Computed values

| crystal | symmetry | theory | remark | B0 [GPa] |
|---|---|---|---|---|
| CuGeP2 | I-42d, No. 122 | DFT (PBEsol) | - | 94 |
| BrCs5F4 | C2/m, No. 12 | DFT (PBEsol) | - | 13 |
| TiRhBi | F-43m | PET-OMat-S (machine-learned potential) | - | 117 |
| Ca2CoPt3 | R-3m, No. 166 | DFT (PBEsol) | not the ground state | 129 |